Simulation summary

- amorphous InGaZnO4, In atom (bonded to 5 O; 2.94 Å from the defect) at interstitial H (charge +1; as a hydroxyl; nearest metals Zn at 2.2 Å, Zn at 2.4 Å, Zn at 2.7 Å, In at 2.7 Å and In at 2.9 Å): r²SCAN (remark: such values missed their lab check, which had only other elements; a learned potential made the glass; the sign means little, as η is near 1) C_Q (e²qQ/h) of ¹¹⁵In 219 MHz, electric-field-gradient (EFG) asymmetry η 0.92